{"formula": "A15 Nb₃Si", "case": "Re-on-Nb substitution (Re_Nb), site fraction 1/24", "xc": "PBEsol", "energy of substitution [eV]": -0.28}
{"formula": "Rh3NiAl4", "sg": "P4/mmm", "case": "Cu substituting for Rh (14-fold site), 1 in 12", "xc": "r2SCAN", "energy of substitution [eV]": 1.88}
{"formula": "In₂NiTe₄", "sg": "I4̄", "case": "I-on-Te substitution (I_Te), site fraction 1/20", "xc": "HSE06", "energy of substitution [eV]": -5.94}
{"formula": "InPt₉Ti₂", "sg": "P4/mmm", "case": "W-on-Ti substitution (W_Ti), site fraction 1/4", "xc": "TM", "remark": "doubtful: it includes the strain energy of another functional's geometry", "energy of substitution [eV]": 2.87}